When hexagonal FeTiSb [P63mc, #186] is calculated with SCAN+rVV10 (remark: doubtful), the net magnetic moment μ is 0.41 μ_B/atom.
We ran DFT (PBEsol) on monoclinic Ti2BiNaO6 [C2/c, #15] (remark: without LO-TO splitting) and found that its highest-frequency Γ mode without LO–TO splitting is 859 1/cm.
When hexagonal NbTe [P63/mmc, #194] (-1% biaxial strain in the (11-20) plane) is calculated with DFT (r2SCAN), the near-Fermi-level density of states (DOS, window half-width ≈ 0.2 eV) is 0.416 states/eV per atom, the average vF is 4.353 10⁵ m/s, the strain energy per atom is 3.183 meV atom⁻¹ and the ⟨σ∥⟩ (tension positive) is -2.069 GPa.
We ran rVV10 on tetragonal CSe2 [P42/mnm, #136] and found that its volume per atom is 29.5 Å³/atom.
When rhombohedral Ag2CaLi2As2 [R-3m, #166] is calculated with DFT (PBEsol), the volume per atom is 18.2 Å³/atom.
We ran PET-OMat-S (machine-learned potential) on monoclinic MoCrPAs3 [Cm, #8] and found that its enthalpy of formation is -0.25 eV/atom.
When tetragonal AgTiHf [P4/mmm, #123] is calculated with hybrid DFT (HSE06), the near-Fermi-level density of states (DOS, window half-width ≈ 0.2 eV) is 0.302 states/eV per atom.
When monoclinic Al3Cu2CoNbScLi [Pm, #6] is calculated with DFT (PBEsol), the enthalpy of formation is -0.25 eV/atom.
We ran DFT (PBEsol) on rhombohedral Pt2TiS3Se3 [R3, #146] and found that its electron band mass is 1.37 m_e.
We ran vdW-DF2 on AuAlSe2 [R-3m] and found that its electron band mass is 0.11 m_e.
We ran DFT (PBEsol) on NbW6Al [P4/mmm] (+0.8% biaxial strain in the (001) plane) and found that its volume per atom is 15.9 Å³/atom.
We ran r²SCAN+SOC on orthorhombic Zn2CuAu [Pmmn, #59] (-0.8% biaxial strain in the (001) plane) and found that its near-Fermi-level density of states (DOS, window half-width ≈ 0.2 eV) is 0.281 states/eV per atom.
We ran r²SCAN+rVV10 on Ge2H12B2N2 [P21/c] (at 2 GPa) and found that its volume per atom is 8.3 Å³/atom.
When rhombohedral Sn4AuSb [R-3m, #166] is calculated with hybrid DFT (HSE06), the enthalpy of formation is 0.07 eV/atom.
We ran DFT (PBEsol) on zinc-blende MgSe and found that its photon energy at which the absorption coefficient reaches 10 μm⁻¹ is 3.814 eV, its power reflection coefficient at 589 nm is 17.65 %, its n(589 nm) is 2.449, its extinction coefficient κ (λ = 589 nm) is 0.000, its n(193 nm) is 2.401 and its extinction coefficient κ (λ = 193 nm) is 1.490. As measured, MgSe (phase not stated) has a refractive index of 2.44 (at 589 nm).
We ran DFT (r2SCAN) on cubic PtCo4Nb [F-43m, #216] (+3% biaxial strain in the (001) plane) and found that its near-Fermi-level density of states (DOS, window half-width ≈ 0.2 eV) is 0.937 states/eV per atom, its DOS spin polarization near EF is -64.21 % and its maximum spin magnetic moment on a single atom is 1.928 μ_B.
When Mg5FeS6 [C2/m] is calculated with DFT (r2SCAN), the maximum spin magnetic moment on a single atom is 3.508 μ_B.
We ran DFT (PBEsol) on monoclinic Ni3Pt4W2 [C2/m, #12] (+2.4% uniaxial strain along [100]) and found that its near-Fermi-level density of states (DOS, window half-width ≈ 0.2 eV) is 0.473 states/eV per atom, its strain energy per atom is 6.722 meV atom⁻¹ and its axial stress under uniaxial loading (tensile positive) is 6.478 GPa.
We ran PET-OMat-S+D3(BJ) (machine-learned potential) on hexagonal SiO2 [P6222, #180] (-0.8% uniaxial strain along [0001]) and found that its strain energy per atom is 0.272 meV atom⁻¹ and its axial stress under uniaxial loading (tensile positive) is -0.793 GPa.
When GeSe2 [I-42d] is calculated with DFT (r2SCAN), the directionally averaged hole effective mass (harmonic mean) is 0.504 m_e.
We ran DFT (PBEsol) on rhombohedral Al5B2P2As5 [R3m, #160] (+2% biaxial strain in the (0001) plane) and found that its volume per atom is 20.1 Å³/atom.
When MoSeTe [Cm] (-0.5% biaxial strain in the (100) plane) is calculated with DFT (LDA), the directionally averaged hole effective mass (harmonic mean) is 1.149 m_e, the strain energy per atom is 0.674 meV atom⁻¹ and the ⟨σ∥⟩ (tension positive) is -0.983 GPa.
When Cu2Ge [Fm-3m] is calculated with DFT (PBEsol), the volume per atom is 14.6 Å³/atom.
When rhombohedral Ga2Ru3V3 [R3m, #160] is calculated with PET-MAD-S 1.6 (machine-learned potential), the lowest Γ-point phonon frequency excluding acoustic modes (imaginary reported as negative) is 120.9 1/cm.